| formula | system | functional | remark | result |
|---|---|---|---|---|
| bare Ir(111) | N atom (in H3N2; bonded to 2 H and N, and to Ir of the surface) of the adsorbed product of the step N2H4 → NHNH2* + H* (N2H4 dissociates at a bond to H), coverage 0.98 per nm² | PBEsol ΔSCF on r2SCAN+rVV10 geometries | the product may have lower forms | N 1s binding energy (referenced to the Fermi level, calibrated to one measured line) 400.82 eV |
| dried amorphous SiO2, with strained, exposed Si and 1.4 free OH per nm² | N atom (in C4H10N; bonded to 2 C, and to Si of the surface) of reacted SiH2(NEt2)2 (split into C4H12NSi (on O) and C4H10N (on Si)), coverage 0.69 per nm² | PBEsol ΔSCF on r2SCAN+rVV10 geometries | its lab check passed, but had no case like this; one small patch, and a learned potential made the glass; the surface is metastable, as it has a lower form; other products may be lower | N 1s BE (vs. E_vac of the adsorbate-free surface, one-point calibration to experiment) 404.03 eV |
| Ru(0001) with a quarter monolayer of atomic oxygen adsorbed at hcp hollows in a (2×2) arrangement | N atom (bonded to 2 C, and to Ru of the surface) of intact adsorbed pyridine, coverage 0.99 per nm² | PBEsol ΔSCF on r2SCAN+rVV10 geometries | its lab check passed, but had no case like this | N 1s binding energy (referenced to the Fermi level, calibrated to one measured line) 399.31 eV |
| a-Si3N4 with 4.3 NH2/nm² and 4.3 NH/nm² | surface N atom (bonded to 2 H and Si, and to Hf of the adsorbate; donating an H bond to N; level with the adsorbate-free surface's top heavy atom) beside the adsorbed product of the step N-H* + HfCl4 → N-HfCl3* + HCl, coverage 0.86 per nm² | PBEsol ΔSCF on r2SCAN+rVV10 geometries | its lab check passed, but had no case like this; one small patch, and a learned potential made the glass; the surface is metastable, as it has a lower form; the product may have lower forms | N 1s BE (vs. E_vac of the adsorbate-free surface, one-point calibration to experiment) 403.24 eV; N 1s binding energy shift relative to the substrate peak 2.07 eV |